| compound | space group | case | method | result |
|---|---|---|---|---|
| BiInCu$_6$ | Pmm2, no. 25 | biaxially strained by +3% in the (001) plane | SCAN | electronic DOS in a window of about ±0.2 eV centered on the Fermi energy 0.284 states/eV per atom |
| Ge$_2$ZrSnO$_6$ | R3m, no. 160 | under 6 GPa pressure | PBEsol | static dielectric constant ε$_0$ 15.4 |